DFT results

[vdW-DF2] Pb3ZnSe4 [Amm2]: conduction-band effective mass = 0.27 m₀
[HLE17] ZrGeO4 [I41/amd]: conduction-band effective mass = 1.10 m₀
[DFT-PBEsol] ordered LiIn0.5Al0.5Te2 [I-4]: conduction-band effective mass = 0.49 m₀
[rev-vdW-DF2] Mg2Cd4SeSTe4 [C2]: conduction-band effective mass = 0.07 m₀